Computed values

r2SCAN+rVV10 run on cristobalite-like GeSe2 (I-42d, #122), substitutional chromium impurity at the germanium site finished: Cr local moment for q = -3 (PAW sphere) = 2.75 μB